Simulation summary

[r²SCAN + spin-orbit coupling] Hg2BeTe3 (space group Cmc21) (remark: The undoped crystal's own electrons and holes change the coefficient by 10 μV/K or more up to 10¹⁸ per cm³ at 900 K, and the second set's often at heavier doping and lower temperature too. Those values hang on the gap, and on giving electrons and holes the same relaxation time. r2SCAN usually makes a gap too narrow. HSE06 gives these bands a gap of 0.93 eV): intrinsic electrical conductivity in the a direction divided by the relaxation time at 300 K = 8.9e-06 ×10¹⁸ per Ω m s, intrinsic electrical conductivity in the a direction divided by the relaxation time at 600 K = 0.0076 ×10¹⁸ per Ω m s, intrinsic electrical conductivity in the a direction divided by the relaxation time at 900 K = 0.095 ×10¹⁸ per Ω m s, undoped conductivity σ along lattice vector b divided by scattering time τ at 300 K = 7.9e-06 ×10¹⁸ per Ω m s, undoped conductivity σ along lattice vector b divided by scattering time τ at 600 K = 0.0072 ×10¹⁸ per Ω m s, undoped conductivity σ along lattice vector b divided by scattering time τ at 900 K = 0.094 ×10¹⁸ per Ω m s
[r²SCAN+rVV10] Cu(OH)F (copper hydroxyfluoride) (space group P21/c, monoclinic): net magnetization = 0.0 μ_B/atom